Calculated properties

Formula, System, Functional, Remark, Core-level O 1s binding-energy shift (relative to its element's mean in the defect-free film) [eV]
InGaZnO4 with an amorphous structure, "O atom (of a hydroxyl; neighbours Zn at 1.96 Å (which has 4 O), Ga at 2.01 Å (4 O); H at 0.980 Å; 0.98 Å from the defect) at interstitial H (charge -1; as a hydroxyl; nearest metals Ga at 2.6 Å, Zn at 2.6 Å, Zn at 2.7 Å, In at 3.0 Å and Ga at 3.2 Å)", HSE06 ΔSCF on r²SCAN geometries, "a learned potential made the glass; it may ionize in a larger cell; metals trap two of the electrons, and in HSE06 such forms are almost never as stable as charge +1; includes a lasting rearrangement of the glass; without the cell's charged background, about 0.2 eV higher per unit of positive charge", 0.36